Q: What does r2SCAN+rVV10 give for antipolar orthorhombic (Pbca) Hf0.5Zr0.5O2 (clamped to the polar phase's (011) plane at -3% biaxial strain, in its own lowest orientation, one quasi-random Hf16Zr16O64 cell)?
A: The mean Bader charge of Hf is 2.72 e, the mean Bader charge of Zr is 2.69 e and the mean Bader charge of O is -1.35 e.

Task: estimate the r2SCAN+rVV10 result for antipolar orthorhombic (Pbca) Hf0.5Zr0.5O2 with S on 1.56% of the anion sites (no applied stress, one SQS realization with cell contents Hf16Zr16O63S).
Answer: mean Bader charge of Hf 2.72 e, mean Bader charge of Zr 2.69 e, mean Bader charge of O -1.35 e and mean Bader charge of S -1.14 e